First-principles data

Q: What does PBEsol give for orthorhombic ordered Ir₂Ge₀.₇₅Si₀.₂₅ (space group Pmm2)?
A: The theoretical band gap is 0.00 eV.

Task: estimate the SevenNet-l3i5 (machine-learned potential) result for cubic Hf₄Co₇Ge₆ (space group Im-3m) (strained +3% in shear between [110] and [001]).
Answer: energy relative to the unstrained cell 2.312 meV/atom and shear stress 1.742 GPa

Q: What does PBEsol give for hexagonal TaVN₂ (space group P-6m2) (remark: doubtful)?
A: The density of states within about 0.2 eV of the Fermi level is 0.090 states/eV per atom.

Task: estimate the r2SCAN result for WRuCuAl (space group Pmmm).
Answer: volume 13.9 Å³ per atom

Task: estimate the GW (G0W0 from PBE) result for half-Heusler titanium nickel tin.
Answer: theoretical smallest direct gap 1.581 eV

Q: What does LAK give for orthorhombic HfSnTe₄ (space group Imma) (remark: doubtful: it includes the strain energy of another functional's geometry)?
A: The formation energy is -0.37 eV per atom.

As measured, GeS2 (amorphous) has an optical gap of 3.15 eV.
Q: What does HSE06@PBE give for GeS2 (space group I-42d)?
A: The theoretical band gap is 3.60 eV.

Task: estimate the LDA (VWN) result for monoclinic LaYCo₄P₄ (space group C2/m) (non-spin-polarized).
Answer: theoretical band gap 0.00 eV